DFT results

With PBEsol on HSE06 geometries, we obtain for a defect pair of Sb at a substitutional site and Zn at a substitutional site in Si-I (charge 0, spin 1/2, about Cs symmetry, nucleus: Si with 4 Si at 2.36 to 2.37 Å, 2.36 Å from the atom with the most spin, mean of 2 alike) (remark: probably depends on the cell's size; the isotropic part lacks core polarization) an isotropic hyperfine interaction with the ²⁹Si nucleus of -4.91 MHz and a silicon-29 dipolar hyperfine coupling constant (A∥ − A_iso)/2 of -3.79 MHz.

Calculations on a defect pair of a C vacancy defect and a H interstitial defect in 4H-SiC (4H polytype, charge 0, spin 1/2, on the quasi-cubic site of C, about Cs symmetry, nucleus: Si with 4 C at 1.87 to 1.90 Å, 3.02 Å from the atom with the most spin, mean of 2 alike) with hybrid DFT (HSE06) (remark: the isotropic part lacks core polarization) yield an isotropic hyperfine interaction with the ²⁹Si nucleus of -15.7 MHz and a silicon-29 dipolar hyperfine coupling constant (A∥ − A_iso)/2 of -1.61 MHz.